| formula | space group | case | functional | remark | calculated direct gap Eg,dir [eV] |
|---|---|---|---|---|---|
| Ba1 Mo1 O6 Sb1(11-20) surface | P312 | 10.8 Å thick film | DFT-HSE06 | doubtful: the cells may differ in a second way, such as a distortion that only some of them made, so their differences needn't come from the stated change | 2.870 |
| Bi2 Cl1 S4 Sc1(010) surface | C2/m | 3.9 Å thick film | HISS | - | 3.643 |